Computed values

1. cubic NiAlGe (space group F-43m, no. 216): r2SCAN meta-GGA D$_{calc}$ 6.02 g/cc, E$_{compound}$ − E$_{competing}$ phases 30 meV per atom, cohesive energy 4.46 eV per atom, DOS(E$_F$) 0.33 per eV per atom
2. monoclinic Cu$_3$HfTa$_3$O$_{12}$ (space group P2/c, no. 13): r2SCAN meta-GGA D$_{calc}$ 8.41 g/cc, E$_{compound}$ − E$_{competing}$ phases 22 meV per atom, cohesive energy 6.49 eV per atom, DOS(E$_F$) 0.28 per eV per atom
3. monoclinic Mg$_4$SnTaN$_6$ (space group C2, no. 5): r2SCAN meta-GGA D$_{calc}$ 6.23 g/cc, E$_{compound}$ − E$_{competing}$ phases 137 meV per atom, cohesive energy 4.72 eV per atom, DOS(E$_F$) 0.52 per eV per atom
4. tetragonal Ta$_2$Se (space group P4/nmm, no. 129): r2SCAN+rVV10 D$_{calc}$ 12.94 g/cc, E$_{compound}$ − E$_{competing}$ phases -4 meV per atom, cohesive energy 7.00 eV per atom, DOS(E$_F$) 0.62 per eV per atom
5. cubic LiMo$_2$Ga$_3$ (space group P4$_1$32, no. 213): r2SCAN meta-GGA D$_{calc}$ 8.22 g/cc, E$_{compound}$ − E$_{competing}$ phases 182 meV per atom, cohesive energy 3.63 eV per atom, DOS(E$_F$) 0.51 per eV per atom
6. IrCuGe2 (space group Pmc21): r2SCAN meta-GGA D$_{calc}$ 10.95 g/cc, cohesive energy 4.80 eV per atom, DOS(E$_F$) 0.299 per eV per atom
7. orthorhombic AgSbSe (space group Pnma, no. 62): r2SCAN+rVV10 D$_{calc}$ 5.91 g/cc, E$_{compound}$ − E$_{competing}$ phases 70 meV per atom, cohesive energy 2.98 eV per atom
8. Ge2SiO6 (space group Ibam): r2SCAN+rVV10 D$_{calc}$ 3.42 g/cc, E$_{compound}$ − E$_{competing}$ phases 116 meV per atom, cohesive energy 5.51 eV per atom
9. hexagonal Ti$_8$VB$_{18}$ (space group P6/mmm, no. 191): r2SCAN meta-GGA D$_{calc}$ 4.59 g/cc, E$_{compound}$ − E$_{competing}$ phases 3 meV per atom, cohesive energy 6.76 eV per atom, DOS(E$_F$) 0.19 per eV per atom
10. tetragonal TlTm$_3$V$_4$O$_{16}$ (space group P-4m2, no. 115): r2SCAN meta-GGA D$_{calc}$ 6.30 g/cc, E$_{compound}$ − E$_{competing}$ phases 14 meV per atom
11. monoclinic GdCu$_{16}$Cd$_7$InSn$_7$Te$_{24}$S$_8$ (space group Cm, no. 8): r2SCAN+rVV10 D$_{calc}$ 5.89 g/cc, E$_{compound}$ − E$_{competing}$ phases 64 meV per atom, cohesive energy 3.32 eV per atom
12. trigonal Al$_4$Si$_{33}$C$_{36}$ (space group P3m1, no. 156): r2SCAN meta-GGA D$_{calc}$ 3.20 g/cc, E$_{compound}$ − E$_{competing}$ phases 72 meV per atom, cohesive energy 6.28 eV per atom
13. orthorhombic NiThO$_3$ (space group Pnma, no. 62): r2SCAN+U D$_{calc}$ 9.26 g/cc, E$_{compound}$ − E$_{competing}$ phases 102 meV per atom
14. Cu2Ti5O12 (space group P21/c): r2SCAN+U+rVV10 D$_{calc}$ 4.75 g/cc, E$_{compound}$ − E$_{competing}$ phases 46 meV per atom
15. tetragonal Lu$_5$Ag$_2$Sb (space group I4/mcm, no. 140): r2SCAN+rVV10 D$_{calc}$ 10.35 g/cc, E$_{compound}$ − E$_{competing}$ phases 13 meV per atom, cohesive energy 4.47 eV per atom, DOS(E$_F$) 0.75 per eV per atom
16. rhombohedral Sn$_7$Ge$_{24}$MoTe$_{32}$ (space group R3m, no. 160): r2SCAN+rVV10 D$_{calc}$ 6.18 g/cc, E$_{compound}$ − E$_{competing}$ phases 67 meV per atom, cohesive energy 3.31 eV per atom, DOS(E$_F$) 0.08 per eV per atom